Calculated properties

rVV10 predicts that a nanosheet of PtVS₂Se₂ (C2/m, monoclinic) (2 layers thick) has a cleavage energy of 0.53 J/m².